crystal; space group; case; functional; result
barium calcium lead oxide Ba3CaPb2O8; No. 164; -; MACE-MPA-0 (machine-learned potential); frequency of the lowest Γ-point optical mode (negative values denote imaginary frequencies) -132.8 cm⁻¹
zirconium nickel gallium nitride Zr4NiGaN2; No. 187; -; BEEF-vdW; atomic volume 15.7 Å3/atom
epsilon-MoO3; -; sheared by +1.5% between the [100] and [010] axes; vdW-DF-C09; "strain energy 0.596 meV atom⁻¹; shearing stress (τ) 1.049 GPa"
Mo2ReS4Se2; No. 8; +0.75% equibiaxial strain in (001); rev-vdW-DF2; "strain energy 0.501 meV atom⁻¹; ⟨σ∥⟩ (tension positive) 0.679 GPa"